{"compound": "amorphous oxide with a metal composition of In:Ga:Zn = 1:3:2", "system": "In atom (with a share of the trapped electrons; neighbours O at 2.12, 2.14, 2.21 and 2.33 Å; nearest metal In at 2.91 Å; 1.77 Å from the defect) at an O vacancy (charge 0; the missing O was bonded to 2 In and 1 Ga; nearest metals In at 1.3 Å, In at 1.8 Å, Ga at 2.9 Å, Zn at 3.3 Å and Zn at 3.5 Å)", "method": "r2SCAN meta-GGA", "remark": "such values missed their lab check, which had only other elements; a learned potential made the glass", "quadrupole coupling constant C_Q of ¹¹⁵In [MHz]": -193, "EFG tensor asymmetry": 0.74}
{"compound": "the gas-phase oxidative addition IrCp + CH3OH → IrH(CH3O)Cp", "method": "PW6B95-D3(BJ)//ωB97X-D3(BJ)", "remark": "the same calculation in ωB97M-V missed its lab check on activation energies; strong spin-orbit coupling is left out", "ΔH‡(298 K) relative to separated reactants on the singlet surface [kJ mol⁻¹]": -67.2}
{"compound": "AlI adsorbed on Al/Rh-terminated RhAl(110) precovered with 6.9 Cl per nm²", "system": "1.01 nm² cell", "method": "rev-vdW-DF2", "remark": "an adsorbed state may be short-lived", "minimum bond length from adsorbed-species aluminum to surface rhodium [Å]": 2.49, "shortest adsorbate-surface Al-Al bond length [Å]": 2.92, "Al–I bond length in the adsorbate [Å]": 2.51}
{"compound": "amorphous Zr2Al2O7", "system": "reaction Al-O + HCl → Al-Cl + H-O of one molecule with one Al-O bond, lowest found in a search over such bonds", "method": "PBE0-D3(BJ) on r2SCAN+rVV10 geometries", "remark": "the same calculation in r2SCAN+rVV10 missed its lab check on reaction energies; a learned potential made the glass; the search is unsure in glasses with a metal; the attacked bond doesn't fully break", "energy of the product minus that of the free molecule plus the empty glass [eV]": -0.32}